Computed values

Calculations on Ga on Hf's site near the interface of amorphous HfO2 on amorphous In3GaZn2O8 (2.0 Å into the amorphous HfO2 from interface 2, at a site bonded to 7 O) with HSE (remark: one site in one model; shallow levels aren't counted) yield a preferred charge state for a Fermi level at the valence band top of amorphous In3GaZn2O8 of 1 e and a stable defect charge for the Fermi level at the bottom of the conduction band of amorphous In3GaZn2O8 of -1 e.